DFT results

| Compound | Symmetry | System | Functional | Remark | Result |
|---|---|---|---|---|---|
| α-quartz SiO2 | P3221 | Cu on Si's site, net spin 2 μB at charge -1 and 1 μB at charge -2 | HISS | such barriers missed their lab check, and real ones can be far lower | electron capture barrier from Marcus theory (initial charge state -1) 2.08 eV |
| pair of neutral He and Au atoms in vacuum | - | head-on impact, CM-frame energies, lowest electronic state obtained | scalar-relativistic MP2 | not checked against measurements | distance of closest approach at 1000 eV 0.3051 Å; distance of closest approach at 3000 eV 0.1863 Å |
| polar orthorhombic Pca2₁ HfO2 with Sr on an Hf site paired with a vacant O site at the 180° domain wall on (010) | - | tetragonal distortion in antiphase across a Pbca-like boundary, polar layers not offset, net charge 0, pair at nonpolar parent coordinates (0, 0, 0) and (0.25, -0.25, 0.25), O site of coordination number 3, 53 Å² of boundary per pair | LDA on r2SCAN+rVV10 geometries | not checked against measurements | defect–domain-wall binding energy (positive = attractive) 0.108 eV; absolute energy difference between the two domains 0.000 eV |
| gaseous GaEt | - | name: ethylgallium | binary-encounter-Bethe (BEB) theory on Hartree-Fock orbitals with an ωB97M-V threshold | not checked against measurements | total ionisation cross section σ_ion for 50 eV electrons 9.11 Å²; total ionisation cross section σ_ion for 70 eV electrons 9.40 Å²; total ionisation cross section σ_ion for 100 eV electrons 8.99 Å²; total ionisation cross section σ_ion for 200 eV electrons 7.07 Å²; total ionisation cross section σ_ion for 500 eV electrons 4.26 Å²; total ionisation cross section σ_ion for 1000 eV electrons 2.65 Å² |
| Si-terminated CoSi2(111) with subsurface interstitial H | - | 5 H* per cell, areal density 10.1 nm⁻², weakest-binding one moved to its minimum-energy site 2.58–5.16 Å under the surface, other H* staying adsorbed | rev-vdW-DF2 | - | maximum host-atom displacement induced by all H atoms in the cell 0.27 Å; energy cost of the host-lattice distortion caused by all H atoms in the cell together 0.77 eV |
| cyclo[C(CO)CHCHCHCH] adsorbed on Rh(211) | - | - | optB88-vdW//rev-vdW-DF2 | the same calculation in rev-vdW-DF2 missed its lab check | adsorption energy E_ads (negative = bound) -3.60 eV; E_form (ref. H2O(g), CH4(g), H2(g)) 5.46 eV |
| gas-phase ion-pair formation e⁻ + GeHMe2Cl → GeHMeCl⁺ + CH3⁻ + e⁻ | - | - | CCSD(T)//ωB97X-D3(BJ) | not checked against measurements | thermochemical threshold E_th(0 K) 10.81 eV |
| the gas-phase dissociation MgH(NHMe) → Mg(NHMe) + H | - | - | CCSD(T)//ωB97X-D3(BJ) | not checked against measurements | bond dissociation energy (BDE) at 0 K 2.98 eV |
| Re | P63/mmc | Ru migration by the vacancy mechanism, on Re's site, paired with a vacancy of Re | RPBE on r2SCAN geometries | not checked against measurements | activation energy for migration in three dimensions 1.79 eV; peak energy of the highest impurity–vacancy exchange step, measured from the most strongly bound impurity–vacancy pair 1.79 eV; E_b(solute–vacancy), with E_b > 0 for attraction 0.03 eV |
| F-loss channel forming NbCl2⁻ in DEA to gaseous NbFCl2 | - | - | CCSD(T)//ωB97X-D3(BJ) | not checked against measurements; a ground state's spin is unsure | thermochemical threshold E_th(0 K) 4.43 eV |
| ZnO | P6_3mc, hexagonal | B4 structure, fully relaxed (pure) shear in the (11-20)[0001] system | HSE06 on r2SCAN geometries | the same calculation in r2SCAN missed its lab check; in r2SCAN an instability sets in before the peak | τ_ideal (est. at r2SCAN γ_peak) 11.7 GPa |
| α-Si3N4 | - | Ga_Si, 6c Wyckoff site, 4 N neighbors, mean distance 1.73 Å | DD-RSH-CAM | a lower state may be missing; this method missed its lab check on levels | ZPL of the conduction-band-to-defect transition (initial charge state 0) 5.80 eV; E_rel (e⁻ capture at q = 0) 0.97 eV; mean phonon energy E_ph for capture of an electron by the 0 charge state 86 meV; lower-bound Huang-Rhys factor for capture of an electron by the defect with charge 0 11.2; classical electron capture barrier for charge state 0 6.07 eV; photoluminescence peak energy for radiative recombination of a conduction-band electron with the defect in charge state 0 4.84 eV |
| second transition state in the aqueous oxidation of the Si-Si bond of SiH(SiH3)F-SiH3 (a cluster model of silicon) by HO2⁻ | - | 3 further explicit waters, etchant at 1 mol/L, multistep oxidation; at this point: Si-O forms and Si-O breaks | B3LYP-D4/C-PCM | - | d(Si–Si) for the bond to the leaving group 2.355 Å; absolute value of the imaginary frequency 62 cm⁻¹ |
| a-Al2O3 slab with 7.2 surface OH per nm² | - | reaction FC6H4NH2 → C6H5FN* + H* (by N-H scission), slab cell with a surface area of 1.11 nm² | rev-vdW-DF2//r2SCAN+rVV10 | r2SCAN+rVV10 missed its lab check on barriers; one patch of a glass that a learned potential made; the slab has a lower form | transition-state energy relative to the adsorbed state 1.13 eV; saddle-point energy relative to the isolated reactants -0.17 eV |
| Ru | P6_3/mmc, hexagonal | self-supporting film (orientation (0001), thickness 1.71 nm), slab of 8 atomic layers, ordered O adlayer (7.9 atoms/nm²) on the top surface, 300 K, transport along [11-20] | RPBE on rescaled r2SCAN geometries | not checked against measurements | ballistic-limit G/W 26.6 G₀/nm; specific ballistic conductance G_b/A 1.19 ×10¹⁵ S/m²; ballistic conductance per area normalized to the bulk value 0.833; conductivity relative to bulk at the same constant relaxation time 0.580; fraction of the adsorbate-free film's ballistic conductance along the same lattice direction 0.801 |
| gas-phase reaction VEt4 → VEt3 + Et | - | - | a collision-limit estimate on r2SCAN-D4//PBE0-D3(BJ) | not checked against measurements | upper-limit estimate of log10(k_∞ / s⁻¹) at T = 200 °C -1.3; upper-limit estimate of log10(k_∞ / s⁻¹) at T = 300 °C 2.4; upper-limit estimate of log10(k_∞ / s⁻¹) at T = 400 °C 5.0 |
| CH3CHCH2 adsorbed on Ru/Si-terminated CsCl-type RuSi(110) | - | - | detailed balance with unit sticking on rev-vdW-DF2 | this method missed its lab check on binding energies | log10 of the rate constant for desorption in s⁻¹ at 200 °C 8.2; log10 of the rate constant for desorption in s⁻¹ at 300 °C 9.7; log10 of the rate constant for desorption in s⁻¹ at 400 °C 10.8 |
| clean (111) surface of copper | - | inhibitor layer of benzenethiol (bound by PhSH → C6H5S* + ½ H2), slab cell with a surface area of 1.48 nm² | r2SCAN+rVV10 | this method missed its lab check on layers' densities and losses; the full layer is bonded otherwise than a lone molecule | saturation uptake per unit area, until sites run out or further molecules gain over 1.2 eV less than the first 5.4 molecules per nm² |
| diamond cubic Si | Fd-3m, cubic | (Au_Si–B_Si) defect complex, charge 0, Cs but nearly C3v symmetry, local vibrational mode: the highest of 2 | r2SCAN meta-GGA | the ground state's spin is unsure; a nearby empty level may soften the modes too much; another spin is lower in r2SCAN | harmonic vibrational frequency 643 cm⁻¹; ω_harm (64-site cell, 1 k-point) 658 cm⁻¹; harmonic wavenumber ν̃ after ¹¹B → ¹⁰B isotope substitution of the defect boron atom 668 cm⁻¹ |
| hydrogenated amorphous SiCN with 39 atomic percent hydrogen (simulated as Si36N22C28H54) | - | reaction Si-CH3 + HBr → Si-Br + CH4 of one molecule with one Si-CH3 bond, one representative site, d(Si–C) = 1.86 Å, attacked Si bound to 2 N + 2 C, leaving C to 3 H + 1 Si, ∠Si–C–X = 110°, 110°, 113° | r2SCAN+rVV10 | not checked against measurements; the glass is a bond-switching model | energy of the pre-reaction complex relative to the gas-phase molecule and the bare glass -0.15 eV |
| free-standing (110) slab of monoclinic (P21/c) Hf0.5Zr0.5O2 with 8 cation layers | - | Hf and Zr occupying alternate planes, 2×1 surface unit cell, adsorbate-free | r2SCAN+rVV10 | not checked against measurements; the k-mesh can miss a band edge | depth of the valence band maximum below the higher of the two surface vacuum levels 5.97 eV; ionization energy (IE) on the side with the lower vacuum energy 5.93 eV; electron affinity E_ea of the termination with the higher vacuum energy 1.84 eV; electron affinity (EA) on the lower-vacuum-level side 1.80 eV; calculated energy band gap (counting any surface states) 4.13 eV |
| perovskite SrTiO3 with 1 Hf for Ti in 4 formula units | - | (001) film at +1% biaxial strain, space group P1, pseudocubic axes a ≤ b | DFT (PBEsol) | not checked against measurements; for one orientation of the dopants; omits the quantum motion that keeps real SrTiO3 non-polar; includes local shifts around the defects | mean Ti polar displacement along the a axis 0.089 Å; average polar displacement of Ti along b 0.088 Å; polar displacement parallel to c averaged over titanium sites 0.071 Å |
| the gas-phase reaction GeH2(SMe2) → GeH2 + Me2S | - | - | ωB97M-V//PBE0-D3(BJ) | not checked against measurements | bond dissociation enthalpy (BDE) at 298 K 92.8 kJ mol⁻¹; reaction free energy at 298 K and 1 bar 51 kJ mol⁻¹; reaction free energy at 500 K and 1 bar 23 kJ mol⁻¹; reaction free energy at 700 K and 1 bar -4 kJ mol⁻¹ |
| unimolecular decomposition of the free IF2 cation to F + IF⁺ | - | - | ωB97M-V//ωB97X-D3(BJ) | not checked against measurements | reaction energy for dissociation at 0 K 2.58 eV |
| Li adatom on suspended graphene with a double vacancy in which 4 of the edge carbons are substituted by N | - | - | HSE06+rVV10 on r2SCAN+rVV10 geometries | the same calculation in r2SCAN+rVV10 missed its lab check | adsorption energy at the most stable site, relative to the isolated atom (positive = bound) 5.29 eV; relative energy of the deepest site (zero: adatom on pristine sheet) -3.97 eV |
| Ir/o-Hf0.5Zr0.5O2/Ir stack in short circuit ((001)-oriented Pca2_1 film, (110)-oriented metal) | - | d = 8 cation planes, ordered cation sublattice, fcc Ir strained to be commensurate with the film, one domain, abrupt junctions, P referred to cubic fluorite and pointing toward higher plane numbers | r2SCAN+rVV10 | not checked against measurements | out-of-plane polar cation–anion displacement δ_z in cation plane 2 0.30 Å; out-of-plane polar cation–anion displacement δ_z in cation plane 3 0.31 Å; out-of-plane polar cation–anion displacement δ_z in cation plane 4 0.31 Å; out-of-plane polar cation–anion displacement δ_z in cation plane 5 0.31 Å; out-of-plane polar cation–anion displacement δ_z in cation plane 6 0.32 Å; out-of-plane polar cation–anion displacement δ_z in cation plane 7 0.33 Å |
| Br* on Si-terminated HfSi(210) (lattice constants b < c < a) | - | - | detailed balance with unit sticking on optB88-vdW//rev-vdW-DF2 | the same calculation in rev-vdW-DF2 missed its lab check on binding energies | log10 of the rate constant for desorption in s⁻¹ at 200 °C -23.5; log10 of the rate constant for desorption in s⁻¹ at 300 °C -17.0; log10 of the rate constant for desorption in s⁻¹ at 400 °C -12.4 |
| C_i (intralayer) in free-standing monolayer 2H-WS2 | - | - | HSE06 hybrid DFT | the same atoms are lower as another defect; not checked against measurements | formation energy when neutral (from graphite) 5.19 eV |
| electron-impact polar dissociation of RhF gas to F⁻ + Rh⁺ | - | - | B2GP-PLYP-D3(BJ)//ωB97X-D3(BJ) | not checked against measurements; an atom's spin-orbit lowering may be too small | thermochemical threshold E_th(0 K) 7.95 eV |
| the Σ3 (110)/(114)[1-10] asymmetric tilt grain boundary in fluorite NiSi2 | - | - | RPBE | not checked against measurements; the cut leaves faces that lie above the crystal's plain ones | work of separation, W_sep 1.66 J m-2 |
| the aqueous cleavage of the Ge-Ge bond of Ge(GeH3)(OH)2-GeH3 (a cluster model of germanium) by NH3 | - | 3 further explicit waters, etchant at 1 mol/L, direct path with no adduct | ωB97M-V/SMD//B3LYP-D4 | this method missed its lab check; ωB97M-V's barriers for Ge and SiGe are far above those from measured etch rates | ΔG‡ component at 25 °C from the electronic energy in vacuum 137.9 kJ mol⁻¹; continuum solvation contribution to ΔG‡ at 25 °C -49.4 kJ mol⁻¹; zero-point energy contribution to the Gibbs free energy of activation at 25 °C -7.7 kJ mol⁻¹; finite-temperature enthalpy correction to the Gibbs free energy barrier (without ZPVE) at 25 °C -0.2 kJ mol⁻¹; activation entropy term −TΔS‡ at 25 °C 51.1 kJ mol⁻¹ |
| wurtzite GaN | - | O_i, charge -1, spin 1/2, about Cs symmetry, nucleus: Ga with 4 N at 1.95 to 1.99 Å, 4.31 Å from the atom with the most spin, mean of 2 alike | r2SCAN on HSE06 geometries | this charge is never the stable one | ⁶⁹Ga quadrupole coupling constant 12.9 MHz; Voronoi spin population of the atom 0.002 electrons |